First-principles data

monoclinic HfO2, Ag interstitial (Ag_i), M_tot = 0 μ_B at q = +1, M_tot = 1 μ_B at q = 0 / r²SCAN (remark: one charge is never the lowest (negative U); such values missed their lab check) / Franck–Condon relaxation energy in charge state +1 after a vertical transition from charge state 0 0.99 eV / S_HR in charge state +1, from the geometry of charge state 0 27 / ħω_eff, charge state q = +1, along the +1/0 configuration coordinate 30 meV / ħω_eff, charge state q = 0, along the +1/0 configuration coordinate 27 meV
Si, Ta interstitial (Ta_i), M_tot = 3 μ_B at q = +2, M_tot = 2 μ_B at q = +1 / HSE (remark: the spin is unsure; such values missed their lab check) / Franck–Condon relaxation energy in charge state +2 after a vertical transition from charge state +1 0.08 eV / S_HR in charge state +2, from the geometry of charge state +1 3.0 / ħω_eff, charge state q = +2, along the +2/+1 configuration coordinate 27 meV / Franck–Condon relaxation energy in charge state +1 after a vertical transition from charge state +2 0.08 eV / S_HR in charge state +1, from the geometry of charge state +2 2.8 / ħω_eff, charge state q = +1, along the +2/+1 configuration coordinate 29 meV
α-quartz SiO2 in P3221, Cu interstitial (Cu_i), total magnetization (μB): 1 for q = 0, 0 for q = -1, metastable minimum for q = 0 / r²SCAN (remark: one charge is never the lowest (negative U); such values missed their lab check) / Franck–Condon relaxation energy in charge state 0 after a vertical transition from charge state -1 1.05 eV / S_HR in charge state 0, from the geometry of charge state -1 35 / ħω_eff, charge state q = 0, along the 0/-1 configuration coordinate 22 meV / Franck–Condon relaxation energy in charge state -1 after a vertical transition from charge state 0 1.13 eV / S_HR in charge state -1, from the geometry of charge state 0 43 / ħω_eff, charge state q = -1, along the 0/-1 configuration coordinate 20 meV
beta-Si3N4, Pt interstitial (Pt_i), M_tot = 1 μ_B at q = +1, M_tot = 0 μ_B at q = 0 / HISS (remark: such values missed their lab check) / Franck–Condon relaxation energy in charge state +1 after a vertical transition from charge state 0 1.13 eV / Franck–Condon relaxation energy in charge state 0 after a vertical transition from charge state +1 1.44 eV